Computed values

At the LDA level, SrNb2O6 in P-31m shows a highest Γ-point phonon frequency of the simulation cell of 744.1 1/cm.

According to r2SCAN, the (110) surface plane of Ti5Te4 in No. 87 (thickness t = 14.3 Å) has a mean nearest-neighbor separation of 2.749 Å, a film thickness (nucleus to nucleus) of 12.05 Å and a closest atom–atom distance of 2.703 Å.